Computed values

CuSc<sub>3</sub>SiS<sub>7</sub> [P6<sub>3</sub>, #173] | r²SCANh | computed electronic band gap 2.52 eV